Ho on Zn's site in MgZn2O3 (Imm2) (in the growth that favours it most) was studied in r2SCAN with HSE06 band edges, where its defect formation energy ΔH_D,q (q = +1, E_F = E_V) equals -1.36 eV and its defect formation energy ΔH_D,q (q = 0, E_F = E_V) equals 1.78 eV.